orthorhombic In₅ZnBa₆ in Cmmm was studied in r²SCAN, where its distance between the nearest barium and zinc atoms equals 3.62 Å and its distance between the nearest barium and indium atoms equals 3.63 Å. Within r²SCAN, La2Ir2Ge in C2/c is found to have a R at λ = 450 nm of 47 %, a R at λ = 550 nm of 47 %, a R at λ = 633 nm of 50 % and a R at λ = 650 nm of 51 %. orthorhombic Ru₅NiTa₆ in Immm was studied in r²SCAN, where its interband ε_2 averaged over 800–2500 nm equals 41. Within r²SCAN, hexagonal Al₃ZnZr₅ in P6₃/mcm is found to have a formation energy from the elements of -0.43 eV/atom. Within r²SCAN, cubic Pd₂AgS₄ in Fd-3m is found to have a mean Bader atomic volume of silver of 21.7 Å^3, a mean Bader atomic volume of palladium of 14.6 Å^3 and a mean Bader atomic volume of sulfur of 21.0 Å^3. Within r²SCAN, trigonal LiAgB₂F₈ in P-3m1 is found to have a m*_DOS (electrons) of 0.87 m_e, an effective DOS N_c (T = 300 K) of 2e+19 cm⁻³, a gap to the next-higher conduction band of 3.98 eV, an effective hole mass of 50 m_e and a valence-band separation E_v1 − E_v2 of 0.00 eV. rhombohedral Co₂PbTlBr₈ in R-3 was studied in r2SCAN+U+rVV10, where its magnetic moment at the Co site equals 2.58 Bohr magnetons. Within r2SCAN+rVV10, monoclinic SrH₂Cl₂ in C2/m is found to have a b-axis electron effective mass of 0.88 m_e, a m_e* (5° from [100]) of 1.4 m_e and an electron effective mass at 5° from c* of 3.7 m_e.